{"formula": "slab model of the orthorhombic Pca21 Hf0.5Zr0.5O2 (001) surface (free-standing, 6 cation layers)", "case": "polar axis c, Hf and Zr in alternate planes, with 1 × (O replaced by NH) on each face per 26 Å² cell, faces named by its polarization as cut", "xc": "r²SCAN+rVV10", "remark": "not checked against measurements; the film left that phase as it relaxed, and what it became depends on the search; rough, as the bare film leaves this phase", "energy change from the bare film (per O replaced by NH, taking up NH3 and giving off H2O, negative if favorable) [eV]": 0.913}
{"formula": "bare Mo(110) surface", "case": "reaction AlMe2(OiPr) → AlMe(OiPr)* + Me* (AlMe2(OiPr) = isopropoxodimethylaluminium), 1.12 nm² supercell", "xc": "optB88-vdW//r²SCAN+rVV10", "remark": "not checked against measurements", "reaction energy (from the separated reactants to the adsorbed products, with the surface annealed) [eV]": -2.96}
{"formula": "the gas-phase reaction BaF2 → BaF + F", "xc": "PBE0-D3(BJ)", "remark": "not checked against measurements", "bond dissociation enthalpy at 298 K [kJ/mol]": 573.1, "reaction entropy at 298 K and 1 bar [J/(mol K)]": 111}
{"formula": "monoclinic Ga2O3", "case": "Ti–vacancy defect pair (Ti_{Ga}–v_{Ga}), charge 0, spin 1, on the Ga site with 4 O at a mean 1.84 Å and the Ga site with 4 O at a mean 1.84 Å, about C2h symmetry, nucleus: Ga with 6 O at 1.92 to 2.08 Å, 1.98 Å from the atom with the most spin, mean of 4 alike", "xc": "r²SCAN on HSE06 geometries", "remark": "the isotropic part lacks core polarization; in a test radical the isotropic part was over 25% off the all-electron value", "isotropic ⁶⁹Ga hyperfine coupling a [MHz]": -45.4, "axial ⁶⁹Ga hyperfine coupling b (A∥ = a + 2b) [MHz]": -0.28}
{"formula": "gas-phase reaction e + TiOCl → TiCl + O⁺ + 2e", "xc": "PBE0-D3(BJ)//ωB97X-D3(BJ)", "remark": "not checked against measurements", "thermochemical threshold energy at 0 K [eV]": 20.57}
{"formula": "reaction Ru(CH2CHCHCH2)(CO)3(g) + 9/16 chd(g) → Ru(s) + 15/16 C6H6(g) + 13/16 CH2CHCHCH2(g) + 3/2 CO2(g)", "case": "chd: 1,3-cyclohexadiene", "xc": "ωB97M-V with measured sublimation enthalpies", "remark": "this method missed its lab check", "reaction enthalpy at 298 K [eV]": -1.43}
{"formula": "Mo(NH3)Br4* dissociation to Mo(NH3)Br3* and Br* on the Mo/N termination of β-Mo2N(001)", "xc": "rev-vdW-DF2", "remark": "this method puts whole depositions too far uphill", "reaction energy (each species adsorbed separately) [eV]": -0.02}
{"formula": "gaseous ethylbenzene (PhEt)", "case": "C atom (bonded to 3 C), molecule in vacuo", "xc": "RPBE ΔSCF on r²SCAN+rVV10 geometries", "core-level C 1s binding energy (from the vacuum level, calibrated to one measured line) [eV]": 290.11, "core-level C 1s binding-energy shift (relative to C bonded to 4 H in gaseous CH4) [eV]": -0.73}
{"formula": "low-cristobalite SiO2(101) surface with 4.9 F per 100 Å²", "case": "etch step (*O)SiF3 + CF4(g) → *OCF3 + SiF4(g) (CF4 breaking the last Si-O back bond; once the site has reacted with 2 HF), 1.63 nm² surface cell", "xc": "r²SCAN+rVV10", "remark": "not checked against measurements", "adsorption energy before reaction (negative if bound) [eV]": -0.24, "reaction energy (from the separated reactants to the separated products) [eV]": -0.04, "reaction energy (from the separated reactants to the adsorbed products, before desorption) [eV]": -0.31, "desorption energy of the gaseous product [eV]": 0.27}
{"formula": "bixbyite In2O3", "case": "vacancy–H defect pair (v_{O}–H_{i}), M_tot = 0 μ_B at q = +3, M_tot = 1 μ_B at q = +2", "xc": "HSE", "remark": "one charge is never the lowest (negative U); the pair isn't bound at some charges; the host also self-traps holes; such values missed their lab check", "emission width at 0 K (hole capture at charge +2) [eV]": 0.39}
{"formula": "gas-phase DEA reaction SCl2 + e⁻ → SCl + Cl⁻", "xc": "PBE0-D3(BJ)//ωB97X-D3(BJ)", "remark": "not checked against measurements", "thermochemical threshold energy at 0 K [eV]": -0.92}
{"formula": "β-Si3N4", "case": "Fe interstitial (Fe_{i}), charge +2, spin 2, about Ci symmetry, nucleus: Si with 4 N at 1.70 to 1.77 Å, 2.83 Å from the atom with the most spin, mean of 2 alike, the lower in isotropic coupling's size of 2 such", "xc": "HSE", "net spin on the atom (in its Voronoi cell) [electrons]": -0.002, "net p spin on the atom (in its PAW sphere) [electrons]": -0.001}